We ran r2SCAN+SOC on electrons in RhAsS (space group Pca21) (remark: The undoped crystal's own electrons and holes change the coefficient by 10 μV/K or more up to 10¹⁸ per cm³ at 900 K, and the second set's often at heavier doping and lower temperature too. Those values hang on the gap, and on giving electrons and holes the same relaxation time. r2SCAN usually makes a gap too narrow. HSE06 gives these bands a gap of 1.83 eV) and found that its Seebeck coefficient at 600 K (doping 1e+18 per cm³) is -725 μV/K, its Seebeck coefficient at 600 K (doping 1e+19 per cm³) is -528 μV/K, its Seebeck coefficient at 600 K (doping 1e+20 per cm³) is -336 μV/K and its Seebeck coefficient at 600 K (doping 1e+21 per cm³) is -176 μV/K.